r²SCAN predicts that orthorhombic lithium thallium hafnium selenide LiTlHfSe3 [Cmcm, #63] has an energy of formation of -1.3 eV/atom.
HSE06 predicts that Cs3Ag3P2 [R-3m] has an energy of formation of -0.4 eV/atom.
r²SCAN gives tetragonal ytterbium lead hydride Yb7Pb3H2 [I4/mmm, #139] an energy of formation of -0.6 eV/atom.
PBE predicts that CaZn3Mn4O12 [Im-3] has an energy of formation of -1.7 eV/atom.
r²SCAN gives triclinic rubidium lithium uranium oxide Rb2Li4UO6 [P1, #1] (without spin polarization) an energy of formation of -2.4 eV/atom.
HSEsol gives orthorhombic potassium palladium arsenide K2PdAs2 [Cmcm, #63] an energy of formation of -0.6 eV/atom.
PBE predicts that Ti2VSi [Fm-3m] has an energy of formation of -0.4 eV/atom.
r²SCAN predicts that orthorhombic MnAl6 has an energy of formation of -0.1 eV/atom. In experiments on it, the formation enthalpy is -21.6 kcal/mol (298 K).
r²SCAN gives cubic intermetallic Li3Ni2Ga3 [Pn-3m, #224] an energy of formation of -0.3 eV/atom.
r²SCAN gives tetragonal intermetallic Co5NiPt2 [P4/mmm, #123] an energy of formation of -0.1 eV/atom.
r²SCAN+U gives triclinic Pr4Mn3GeO12 [P-1, #2] an energy of formation of -2.9 eV/atom.
r²SCAN+rVV10 gives cubic rubidium lithium gadolinium chloride Rb2LiGdCl6 [Fm-3m, #225] an energy of formation of -2.5 eV/atom.